Calculated properties

formula & space group & case & theory & remark & result \\
\hline
tetragonal HfVSb & I4/mmm & under biaxial strain of -0.5% in the (110) plane & PET-OMat-S (machine-learned potential) & - & V/N 19.2 Å³ per atom \\
Ca3SiN3 & R-3 & - & PBEsol & - & harmonic average of the effective mass of holes over crystal directions 1.040 mₑ \\
Cu2Sn & P63/mmc & - & r2SCAN & - & V/N 15.7 Å³ per atom \\
Ge2CdS2Te & P-3m1 & - & MACE-MPA-0 (machine-learned potential) & - & B0 62 GPa \\
MoMnIrGe & F-43m & +1% uniaxial strain along [001] & SevenNet-l3i5 (machine-learned potential) & - & V/N 14.1 Å³ per atom \\
monoclinic NbW2S6 & Cm & - & rev-vdW-DF2 & - & V/N 18.2 Å³ per atom \\
orthorhombic YLuO3 & Pnma & under biaxial strain of -1.5% in the (100) plane & r2SCAN & - & electron effective mass 1.47 mₑ \\
hexagonal Mo3VSe8 & P-6m2 & - & rev-vdW-DF2 & - & formation energy per atom -0.69 eV atom⁻¹ \\
monoclinic PbGe2Br6 & C2/m & - & HSE06+BSE & - & n(589 nm) with excitonic effects 2.114 \\
tetragonal Sr4Mg5La & P4/mmm & - & HSE06 & - & formation energy per atom -0.06 eV atom⁻¹ \\
orthorhombic MgInF5 & Immm & - & SevenNet-l3i5 (machine-learned potential) & - & formation energy per atom -2.91 eV atom⁻¹ \\
orthorhombic BaYNaTe3 & Cmcm & lattice fixed to that of BaYAgTe3 & PBEsol & - & B0 43 GPa \\
cubic TaCo2 & Fd-3m & under biaxial strain of +0.75% in the (001) plane & r2SCAN & doubtful & energy difference ΔE with respect to the unstrained lattice 1.450 meV per atom; ⟨σ∥⟩ (tension positive) 2.399 GPa \\
VFe5Cu2 & I4/mmm & - & PBEsol & doubtful & formation energy per atom 0.07 eV atom⁻¹ \\
orthorhombic Ti3NbCN3 & Amm2 & - & PBEsol & without LO-TO splitting & highest phonon wavenumber at q = 0 (without LO–TO splitting) 697 cm-1 \\
monoclinic C4H5ClN2O4 & P2_1/c & - & revPBE0 & - & calculated minimum vertical band gap 5.499 eV \\